formula  symmetry  case  functional  result
CaMn₃CoB  P6/mmm, #191  -  r²SCAN  net spin moment 1.84 μB/atom
Hf2TiO6  P21/c  -  PBE  calculated bandgap energy 2.40 eV
CsCuCdSe2  I-4m2  -  r²SCAN+rVV10  mean atomic volume 26.5 Å³/atom
SrThAs₂  R3̄m, #166  -  r²SCAN+rVV10  net spin moment 0.00 μB/atom
LiPbF3  Cmcm  -  r²SCAN+rVV10  calculated density 7.13 g cm⁻³; decomposition energy ΔEd (compound minus competing phases) 82 meV atom⁻¹; cohesive energy (E_coh) 4.23 eV per atom
CsLiCd3O4  Pm  no spin  r²SCAN  formation energy from the elements -1.33 eV per atom
CaIr₃Si₂  Imma, #74  -  r²SCAN  net spin moment 0.00 μB/atom
Cs₂TlCuF₆  Cmmm, #65  -  r²SCAN  mean atomic volume 18.4 Å³/atom